S2SeTeZr2 (P3m1), neutral selenium antisite on the tellurium site, 24-atom cell, chemical potentials of the pure elements
functional: DFT (LDA)
remark: doubtful: it includes the strain energy of another functional's geometry
ΔE_f: -0.68 eV